HSE run on baddeleyite-type HfO2, N substitutional on O adjacent to a Sn substitutional on Hf finished: metastable trap level Et − Ev (0/-) = 1.67 eV, metastable trap depth Ec − Et (0/-) = 4.02 eV, metastable trap level Et − Ev (-/2-) = 5.26 eV, metastable trap depth Ec − Et (-/2-) = 0.43 eV